Calculated properties

According to r2SCAN meta-GGA, BaSi(PO$_4$)$_2$ [C2/m] has a frequency of the highest polar LO mode of 1264 cm⁻¹. At the r2SCAN meta-GGA level, Li$_2$CeN$_2$ [P$\bar{3}$m1] shows a mean atomic volume of 12.0 Å3/atom.